Calculated properties

aqueous conversion of [Cu(C7H5O2)(H2O)2] (T-shaped, singlet, ligand bound by 1 carboxyl O) to [Cu(C7H5O2)(H2O)3] (seesaw, singlet, ligand bound by 1 carboxyl O), balanced by liquid water; ligand, in any protonation state: benzoate
functional: LC-ωPBE-D3(BJ)/SMD//B3LYP-D4 with no outer waters
remark: not checked against measurements
standard Gibbs energy change at 25 °C: 10.1 kJ/mol

aqueous conversion of [Hf(C6H4O2)(OH)4]²⁻ (octahedral, singlet, ligand bound by 2 phenolic O) to [Hf(C6H4O2)(OH)4(H2O)]²⁻ (pentagonal bipyramidal, singlet, ligand bound by 2 phenolic O), balanced by liquid water; ligand, in any protonation state: catecholate
functional: ωB97M-V/SMD//B3LYP-D4 with no outer waters
remark: not checked against measurements
standard Gibbs energy change at 25 °C: 29.7 kJ/mol

aqueous conversion of [NbOF(OH)3(H2O)]⁻ (distorted octahedral, singlet) to [NbO2F(OH)]⁻ (tetrahedral, singlet), balanced with H2O(l)
functional: r2SCAN-D4/SMD//B3LYP-D4 with no outer waters
remark: not checked against measurements
standard Gibbs energy change at 25 °C: 22.8 kJ/mol

aqueous conversion of [VOF2(H2O)3] (octahedral, doublet) to [VOF2(H2O)2] (trigonal bipyramidal, doublet), balanced with H2O(l)
functional: ωB97M-V/SMD//B3LYP-D4 with 12 explicit outer waters and a learned potential's vibrations
remark: not checked against measurements; unsure by about 10 kJ/mol
standard Gibbs energy change at 25 °C: 19.0 kJ/mol

the aqueous conversion of [SiO(C2H2O3)(OH)2]²⁻ (tetrahedral, singlet, ligand bound by 1 alcohol O) to [Si(C2H2O3)(OH)4]²⁻ (trigonal bipyramidal, singlet, ligand bound by 1 alcohol O), balanced by liquid water; ligand, in any protonation state: glycolate
functional: ωB97M-V/SMD//B3LYP-D4 with no outer waters
remark: not checked against measurements
standard Gibbs energy change at 25 °C: 12.0 kJ/mol

aqueous conversion of [La(HO2)(H2O)7]²⁺ (distorted capped square antiprismatic, singlet, ligand bound by 1 O and 1 OH, protonated at coordinated O) to [La(HO2)(H2O)6]²⁺ (dodecahedral, singlet, ligand bound by 1 O and 1 OH, protonated at coordinated O), balanced by liquid water; ligand, in any protonation state: peroxide
functional: ωB97M-V/SMD//B3LYP-D4 with no outer waters
remark: not checked against measurements
standard Gibbs energy change at 25 °C: 0.8 kJ/mol

aqueous conversion of [In(C6H4O2)(OH)(H2O)3] (octahedral, singlet, ligand bound by 2 phenolic O) to [In(C6H4O2)(OH)(H2O)4] (pentagonal bipyramidal, singlet, ligand bound by 2 phenolic O), balanced by liquid water; ligand, in any protonation state: catecholate
functional: PBE0-D3(BJ)/SMD//B3LYP-D4 with no outer waters
remark: not checked against measurements
standard Gibbs energy change at 25 °C: 25.9 kJ/mol

aqueous conversion of [Co(C2O4)(OH)(H2O)3]⁻ (octahedral, quartet, ligand bound by 2 carboxyl O) to [Co(C2O4)(OH)(H2O)]⁻ (tetrahedral, quartet, ligand bound by 2 carboxyl O), balanced by liquid water; ligand, in any protonation state: oxalate
functional: r2SCAN-D4/SMD//B3LYP-D4 with no outer waters
remark: not checked against measurements
standard Gibbs energy change at 25 °C: 11.2 kJ/mol